compound, case, theory, remark, result
RuO(OH)* + H* → RuO* + H2O* on Ru(10-11), -, r2SCAN+rVV10//rev-vdW-DF2, this method puts whole depositions too far uphill, ΔE_rxn (species adsorbed separately) 1.04 eV
SiH3SiH2SiH2* → SiH3SiH2* + SiH2* reaction on nickel-terminated δ-Ni2Si(100) (axes b < a < c), -, optB88-vdW//rev-vdW-DF2, not checked against measurements; an adsorbate has partly split; a bond is so stretched that an adsorbate may be little more than its pieces, ΔE_rxn (species adsorbed separately) -0.20 eV
reaction cyclo[CCHCHCHCH]* → CHCHCHCHC* on Si-terminated ZrSi2(021) (axes c < a < b), -, rev-vdW-DF2, not checked against measurements, ΔE_rxn (species adsorbed separately) 0.36 eV
"hydroxylated monoclinic ZrO2(-111), with 4.5 bridging OH per nm²", "reaction C2H3O2* + H2O → AcOH + OH* at a full inhibitor layer of acetic acid (bound by AcOH + OH* → C2H3O2* + H2O; 4.5 per nm²), 1.33 nm² cell", rev-vdW-DF2//r2SCAN+rVV10, r2SCAN+rVV10 missed its lab check on layers' densities and losses, reaction energy from the separated reactants to the adsorbed products 0.17 eV; E(separated products) − E(separated reactants) 1.02 eV; desorption energy E_des of the gas-phase product 0.86 eV
the reaction CH3* → CH2* + H* on Si-terminated PtSi(011) (axes b < a < c), -, rev-vdW-DF2, not checked against measurements, ΔE_rxn (species adsorbed separately) 0.87 eV
amorphous SiO2 film surface with an areal OH density of 4.1/nm², "reaction [C4H10O3P]* + Ru(tmm)(CO)3 → [C4H10O3P]Ru(tmm)(CO)2* + CO (Ru(tmm)(CO)3 = tricarbonyl(trimethylenemethane)ruthenium) at a full inhibitor layer of butylphosphonic acid (bound by BuPO3H2 + OH* → PC4H10O3* + H2O; 3.4 per nm²), less one molecule per cell,, 1.45 nm² supercell", rev-vdW-DF2//r2SCAN+rVV10, not checked against measurements; one patch of a glass that a learned potential made; the slab has a lower form, reaction energy from the separated reactants to the adsorbed products 0.69 eV; E(separated products) − E(separated reactants) 0.89 eV
otherwise clean Si(111)-2×2 with adatoms, "reaction Cl* + H* → HCl(g) (recombinative desorption) at an adatom and the nearest rest atom (Ge-Cl and Ge-H), 1.54 nm² cell", rev-vdW-DF2//r2SCAN+rVV10, not checked against measurements, "overall reaction energy, products separated 1.37 eV; energy of reaction to the adsorbed products (desorption not included) 1.63 eV; desorption energy E_des (gaseous product) -0.26 eV"
the reaction NH3* + F* → NH2* + HF* on Al-terminated θ-CuAl2(001), -, optB88-vdW//rev-vdW-DF2, not checked against measurements, ΔE_rxn (species adsorbed separately) 1.30 eV
the reaction H2* + Br* → HBr* + H* on Si-terminated C54-TiSi2(111), -, RPBE//rev-vdW-DF2, not checked against measurements, ΔE_rxn (species adsorbed separately) 0.72 eV
Ni–ring bond cleavage on Si-terminated NiSi2(111) (Ni(cyclo[CCHCHCHCH])* → Ni* + cyclo[CCHCHCHCH]*), -, rev-vdW-DF2, this method puts whole depositions too far uphill, ΔE_rxn (species adsorbed separately) 0.24 eV
the reaction SiBr3CH3* → SiBr2CH3* + Br* on Si-terminated tetragonal MoSi2(112), -, RPBE//rev-vdW-DF2, not checked against measurements, ΔE_rxn (species adsorbed separately) -1.30 eV
reaction Al(C2H5)2(Cp)* → Al(C2H5)(Cp)* + C2H5* on Al-terminated RuAl(100), -, RPBE//rev-vdW-DF2, this method puts whole depositions too far uphill, ΔE_rxn (species adsorbed separately) -0.04 eV